Calculated properties

When trigonal ScCu2InO4 (space group P-3m1, No. 164) is calculated with r2SCAN, the CBM effective mass is 0.52 m_e. When tetragonal BaSrCa2Ti4O12 (space group I4/mmm, No. 139) (+3% (001) biaxial strain, out-of-plane dimension fixed) is calculated with PBE, the CBM effective mass is 0.63 m_e. We ran PBE on CsTlCl3 (space group Fm-3m) and found that its CBM effective mass is 0.30 m_e. When tetragonal CaS2 (space group I4/mmm, No. 139) is calculated with PBE, the CBM effective mass is 0.57 m_e. We ran LDA on cubic Mg4GeBr4 (space group P-43m, No. 215) and found that its CBM effective mass is 0.10 m_e. When rhombohedral LaLuAl2O6 (space group R32, No. 155) (+1.2% biaxial strain parallel to (0001)) is calculated with r2SCAN, the CBM effective mass is 1.59 m_e. When monoclinic Pb4GeSe3Te2 (space group Cm, No. 8) (at the lattice parameters of Pb4SnSe3Te2) is calculated with PBE, the CBM effective mass is 0.18 m_e. We ran optB88-vdW on rhombohedral ordered HfS1.75Se0.25 (space group R3m, No. 160) and found that its CBM effective mass is 0.28 m_e.